Computed values

According to r2SCAN, a Fe_C center in hexagonal molybdenum monocarbide (space group P-6m2) has a net Bader charge of iron of -0.35 e, a magnetic moment on the Fe atom of 0 μB, a relaxation volume of 9.0 Å^3, a d_min(Fe-C) of 2.07 Å and a d_min(Fe-Mo) of 2.22 Å.
According to r2SCAN, Cl diffusion along the Σ13 (431)[-111] symmetric tilt grain boundary in fcc Cu (remark: this method missed its lab check; may depend on the cell's width) has an activation energy difference relative to bulk diffusion, along the easiest direction of -0.20 eV and a Q_gb,min − Q_bulk + E_seg of -1.46 eV.
At the HSE06 ΔSCF on r²SCAN geometries level, an O atom (neighbours Zn at 2.03 Å (which has 4 O), Zn at 2.14 Å (4 O), In at 2.16 Å (5 O), In at 2.18 Å (6 O); 2.6 Å from the defect) at an O vacancy holding one H (charge -1; as H on metal; the missing O was bonded to 3 In and 1 Zn; nearest metals In at 2.1 Å, In at 2.1 Å, In at 2.4 Å, Zn at 2.4 Å and Zn at 3.0 Å) in InGaZnO₄ in the amorphous phase (remark: not checked against measurements; a learned potential made the glass; it may ionize in a larger cell; metals trap two of the electrons, and in HSE06 such forms are almost never as stable as charge +1; without the cell's charged background, about 0.2 eV higher per unit of positive charge) shows an O 1s core-level binding energy shift relative to the O average in the defect-free film of -0.92 eV.
According to optB86b-vdW on r²SCAN geometries, Rh on N's site in HfN (space group Fm-3m) (remark: not checked against measurements) has a solution energy of Rh relative to bulk Rh and N₂ of 6.19 eV.
According to HSE06, a Nᵢ center in monoclinic zirconium dioxide (spin-polarized, total moment 0 μB at charge state +3 and 1 μB at charge state +2) (remark: such values missed their lab check) has a reorganisation energy λ for q = +3, starting at the q = +2 equilibrium geometry of 1.27 eV, a Huang–Rhys factor S for relaxation in charge state +3 from the geometry of charge state +2 of 25, an effective harmonic phonon energy of the q = +3 potential energy curve in the +3/+2 configuration coordinate diagram of 47 meV, a reorganisation energy λ for q = +2, starting at the q = +3 equilibrium geometry of 1.37 eV, a Huang–Rhys factor S for relaxation in charge state +2 from the geometry of charge state +3 of 27 and an effective harmonic phonon energy of the q = +2 potential energy curve in the +3/+2 configuration coordinate diagram of 45 meV.
At the DD-r²SCAN level, a Ni_B center in cubic boron arsenide (space group F-43m) (spin-polarized, total moment 3 μB at charge state 0 and 2 μB at charge state -1) (remark: such values missed their lab check) shows a vertical emission energy for radiative capture of an electron by the defect in charge state 0 of 1.07 eV, a vertical electron photoionization energy of the defect in charge state -1 of 1.39 eV, a vertical luminescence energy for valence-band hole capture, initial defect charge -1 of 0.49 eV and a vertical absorption energy for exciting a valence band electron to the defect at charge 0 of 0.81 eV.
According to r2SCAN, a Zn atom (bonded to 4 O; 2.57 Å from the defect) (the higher in shift of 2 such) at interstitial H (charge +1; as a hydroxyl; nearest metals Zn at 2.3 Å, Zn at 2.3 Å, Zn at 2.5 Å, Zn at 2.6 Å and Zn at 2.6 Å) in amorphous ternary oxide containing gallium and zinc in a mole ratio of 1 to 5 (remark: not checked against measurements; a learned potential made the glass; without the cell's charged background, about 0.2 eV higher per unit of positive charge; with the core hole its sign may differ) has a Zn 1s binding energy shift in the initial-state approximation, relative to the Zn mean in the pristine film of 0.37 eV and a defect-induced initial-state shift in the Zn 1s binding energy of the same atom of 0.09 eV.
According to r²SCAN+rVV10, the etch step CF4(g) → CF3 (on 1 O) + F (on 1 Sn) (CF4 breaking its C-F bond) on bare SnO₂ rutile (110) (1.29 nm² surface cell) (remark: not checked against measurements; sensitive to the slab's thickness) has an adsorption energy ΔE_ads of the unreacted species (more negative = more strongly bound) of -0.48 eV and a ΔE_rxn from isolated reactants to product of -2.05 eV.
At the PBEsol ΔSCF on r²SCAN+rVV10 geometries level, a Si atom (in C3H9Si; bonded to 3 C, and to C of the surface) of the adsorbed product of the step C-H* + SiMe3(NMe2) → C-SiMe3* + HNMe2 on fully H-terminated diamond(111), one H per top-layer C (surface coverage 1.14 nm⁻²) (remark: not checked against measurements; the product may have lower forms) shows a Si 2p3/2 binding energy shift with respect to Si bound to one N and 3 C in gaseous (dimethylamino)trimethylsilane of -1.32 eV.
According to one-shot HSE06 on r²SCAN+rVV10 orbitals and geometries, a substrate-free HfO₂ film 5 cation layers thick, cut parallel to the (010) plane of the monoclinic P21/c crystal (uncovered surfaces) (remark: not checked against measurements; the k-mesh can miss a band edge) has an electron affinity from the bulk CBM, averaged over both surfaces of 3.22 eV.
At the r2SCAN level, a freestanding 1.32 nm (0001) film of hexagonal niobium disilicide (space group P6₂22) (6-layer slab) (remark: this method missed its lab check on elements' work functions) shows a Φ of 4.04 eV.
According to ωB97M-V/SMD//B3LYP-D4, neutral Al–As bond hydrolysis in Al(OH)₂(H₂O)–AsH₂ (AlAs cluster model) in water (3 further explicit waters, in pure water, an alternative to the lowest path found, hydrolysis) (remark: this method missed its lab check; the metal has fewer neighbors than in many solids, so may react far more easily than its film; the metal may hold too few waters; ωB97M-V's barriers on metals are below measured ones) has a free energy of activation ΔG_act (25 °C, max. rise from reactants or any prior minimum) of 54.0 kJ/mol.
According to r2SCAN, tetragonal titanium dioxide (space group I4₁/amd) (anatase, shear system (011)[100], all other stress components zero) has a d_min(Ti–O) at peak stress (neighbor pairs of the unstrained lattice) of 1.93 Å and a maximum Ti–O bond length at peak stress (bonds as defined in the unstrained crystal) of 2.00 Å.
According to HSE06 + transition-state theory with a kT/h prefactor, an O vacancy near the interface of HfO2/SiO2 on Si0.75Ge0.25(001) strained to Si (0.7 Å into the amorphous SiO2 from interface 1, the upper (001) face of Si0.75Ge0.25 against SiO2, total charge 0, reaction: Si-Si + HF → Si-F + H-Si) (remark: one path at one site in one model; not checked against measurements) has an order of magnitude, log10(k/s⁻¹), of the forward rate with zero-point vibrational energy correction at 125 °C of -0.7 and an order of magnitude, log10(k/s⁻¹), of the forward rate with zero-point vibrational energy correction at 400 °C of 5.1.
At the rev-vdW-DF2 level, an ordered monolayer of the alkyne C14H26 (R-C≡CH → RCC* + ½ H2, R = dodecyl) on bare Pt(111) surface (molecules packed at 4.28 per nm², 2 to a cell) (remark: this kind of calculation missed its lab check) shows a monolayer thickness (top atom of the uncoated surface to top atom of the molecules, excluding H) of 13.7 Å.
According to r²SCAN on PBEsol geometries, S_Au at the 60° 1/2⟨110⟩ dislocation in cubic gold (space group Fm-3m) (b = 1/2⟨110⟩, line direction ⟨110⟩, slip plane (111), defect spacing of 8.7 Å along the line) (remark: this method missed its lab check in other metals) has a dislocation binding energy E_b (E_b > 0 means attraction) of 0.34 eV.